crystal & space group & case & functional & remark & result \\
\hline
PtIr3Sn4 & R3, #146 & - & PET-OMat-S (machine-learned potential) & - & elastic stiffness coefficient c44 39.77 GPa \\
InAl5N5P & P3m1, #156 & - & PET-OMAD-S (machine-learned potential) & without LO-TO splitting & highest Γ-point phonon frequency 794 1/cm \\
lanthanum hexaboride & Pm-3m, #221 & P = 8 GPa & rSCAN & - & electronic DOS in a window of about ±0.2 eV centered on the Fermi energy 0.117 states/eV per atom \\
ordered Hg0.75Zn0.25 & Fm-3m, #225 & - & DFT (PBEsol) & - & electronic DOS in a window of about ±0.2 eV centered on the Fermi energy 0.290 states/eV per atom; E − E(Pm-3m) 11.52 meV/atom \\
LaYSc2O6 & Pm, #6 & P = 4.5 GPa & SCAN & - & hole effective mass (harmonic mean over directions) 2.429 m₀ \\
Pb2SnTiO6 & Fm-3m, #225 & -2.25% equibiaxial strain in (001) & PET-MAD-S 1.6 (machine-learned potential) & - & volume per atom 12.5 A^3/atom \\
CaGe6N8 & Imm2 & - & DFT (PBEsol) & - & hole effective mass (harmonic mean over directions) 1.478 m₀ \\
ordered In0.5Ga0.5S & P-6m2, #187 & - & PBE+D3(BJ) & - & volume per atom 23.8 A^3/atom \\